First-principles data

Task: estimate the r2SCAN result for ZrFePb2O6 [Fm-3m] (on the lattice of TiFePb2O6).
Answer: total magnetic moment per atom 0.20 μB/atom